DFT results

Crystal & Space group & System & Functional & Remark & Result & lab value \\
\hline
Ca3Au4 & R-3 & - & r2SCAN+rVV10 & - & volume per atom 22.7 A^3/atom & - \\
YTh$_3$ & C2/m & - & r2SCAN+rVV10 & - & K$_0$ 51 GPa & - \\
BaCdGeTe$_4$ & Ama2 & - & r2SCAN+rVV10 & - & ΔH$_f$ -0.79 eV/atom & - \\
α-copper(II) orthovanadate & - & - & Boltzmann equation in the hybrid HSE06 & without scattering by spins & HSE06 Boltzmann-transport lattice thermal conductivity anisotropy (highest/lowest direction) at 300 K 5.26; lowest directional lattice thermal conductivity at 300 K from the Boltzmann transport equation with HSE06 2.10 W/m-K; average lattice thermal conductivity at 300 K from the Boltzmann transport equation (HSE06) 6.57 W/m-K & - \\
HfZr2C2 & C2/m & - & fully quasi-harmonic phonons in HSE06 (with r2SCAN's k-mesh correction) & - & mean linear thermal expansivity at T = 300 K from fully quasi-harmonic HSE06 phonons 5.2 10⁻⁶/K & - \\
AgPS & Pnma & - & r2SCAN+D4 & - & volume per atom 20.4 A^3/atom & - \\
Cu2AsS3 & Cmc21 & (110) surface & r²SCAN & - & surface energy per unit area 0.16 J m-2 & - \\
Hf$_6$CN$_2$ & P-31m & - & r²SCAN & - & volume per atom 15.8 A^3/atom & - \\
Mn$_2$CoB$_2$ & P4/mbm & - & r²SCAN & - & volume per atom 9.1 A^3/atom & - \\
Th$_3$Cu$_2$Ge$_4$ & C2/m & - & r²SCAN & - & magnetic moment per atom 0.00 μB per atom & - \\
Mg$_2$HgSe$_3$ & Cmc2$_1$ & (310) facet & r²SCAN & - & surface energy per unit area 0.37 J m-2 & - \\
Mo$_3$Zn$_2$N & P4$_1$32 & - & HSE & - & calculated bandgap energy 0.00 eV & - \\
Ca2Ga4Si5O18 & Cccm & temperature: 300, mass of: Ga, mass: 27.0 & Boltzmann equation in r2SCAN, with Ga's mass set to 27 & - & average frequency-normalised phonon broadening at 300 K from Boltzmann transport in r2SCAN with a modified mass for one element 1.99 %; wave-like tunneling fraction of the lattice thermal conductivity at 300 K from the Boltzmann transport equation in r2SCAN with the mass of one element altered 19.99 %; r2SCAN BTE 4ph share of heat-carrying phonon scattering at T = 300 K with mass substitution on one element 20.1 %; mean free path above which phonons carry half of the heat at 300 K (Boltzmann transport equation, r²SCAN, altered mass for one element) 44.6 nm & - \\
PbLa$_2$S$_4$ & I-42d & - & Boltzmann equation in r2SCAN & - & coherence fraction κ$_C$/(κ$_P$ + κ$_C$) at 300 K from r2SCAN BTE calculations 36.55 %; anisotropy factor κ$_{lat}$(max)/κ$_{lat}$(min) at T = 300 K from the BTE with the r2SCAN meta-GGA 1.07; minimum principal component of κ$_{ph}$(300 K) from the BTE at the r²SCAN level 0.78 W/m-K; mean relative spectral width of the phonon modes at 300 K from Boltzmann transport theory at the r²SCAN level 5.13 %; directionally averaged lattice thermal conductivity κ$_L$ at 300 K from the r2SCAN phonon BTE 0.81 W/m-K & - \\
cesium auride oxide & P6$_3$/mmc & - & HSE & - & calculated smallest direct band-gap energy E$_g$,dir 2.44 eV & - \\
palladium sulfate & P4$_2$/m & - & r²SCAN & - & ΔH$_f$ -1.07 eV/atom & - \\
MgAl2O4 spinel & Fd-3m & temperature: 300 & HSE & - & lattice thermal conductivity along the most conductive direction at 300 K from the Boltzmann transport equation with HSE06 36.16 W/m-K; direction-averaged LTC in the isotopically pure limit at 300 K (phonon BTE at the HSE06 level) 36.59 W/m-K; τ$_{4ph}$⁻¹/τ$_{tot}$⁻¹ for heat-carrying phonons at T = 300 K (HSE06, Boltzmann equation) 2.6 %; thermal-conductivity-weighted median phonon mean free path at 300 K from HSE06 BTE calculations 88.3 nm; κ$_L$ along a at 300 K (HSE06, BTE) 36.16 W/m-K; bb component of the lattice thermal conductivity tensor at 300 K (BTE with HSE06 force constants) 36.16 W/m-K & thermal conductivity = 15 W/(m K) (ceramic) \\
Sc$_3$Al & P6$_3$/mmc & - & vdW-DF-cx & the magnetic order is undecided & highest magnetic moment on any atom 0.08 Bohr magnetons; magnetization 0.05 T; magnitude of the spin polarisation of the Fermi-level density of states 7 %; lowest energy among non-FM spin configurations, referenced to FM 0.0 meV per magnetic atom & - \\
LuTiB$_4$ & P6/mmm & - & r²SCAN & - & magnetic moment per atom 0.00 μB per atom & - \\
double perovskite Ba$_2$MnMoO$_6$ & - & - & Boltzmann equation in the hybrid HSE06 & without scattering by spins & HSE06 Boltzmann-transport lattice thermal conductivity anisotropy (highest/lowest direction) at 300 K 1.00; lowest directional lattice thermal conductivity at 300 K from the Boltzmann transport equation with HSE06 3.22 W/m-K; average lattice thermal conductivity at 300 K from the Boltzmann transport equation (HSE06) 3.22 W/m-K & - \\
Pd2GaTe & P21/c & - & r2SCAN+rVV10 & - & volume per atom 18.7 A^3/atom & - \\
MgCd$_2$Te$_3$ & Cc & - & HSE & - & κ$_L$ along a at 300 K (HSE06, BTE) 4.79 W/m-K; bb component of the lattice thermal conductivity tensor at 300 K (BTE with HSE06 force constants) 4.36 W/m-K; lattice thermal cond. κ$_{latt}$ ∥ c (T = 300 K, HSE06, Boltzmann eq.) 4.80 W/m-K; thermal-conductivity-weighted median phonon mean free path at 300 K from HSE06 BTE calculations 219.7 nm; direction-averaged LTC in the isotopically pure limit at 300 K (phonon BTE at the HSE06 level) 4.67 W/m-K; τ$_{4ph}$⁻¹/τ$_{tot}$⁻¹ for heat-carrying phonons at T = 300 K (HSE06, Boltzmann equation) 20.0 % & - \\
AgCuZnSiTe$_4$ & I-4 & - & r2SCAN+rVV10 & - & ΔH$_f$ -0.18 eV/atom & - \\
Ta$_2$NbB$_4$ & Immm & - & r²SCAN & - & ρ 11.41 g/cm3; E$_{compound}$ − E$_{competing}$ phases -3 meV atom⁻¹; cohesive energy 7.57 eV/atom; Fermi-level density of states 0.25 per eV per atom & - \\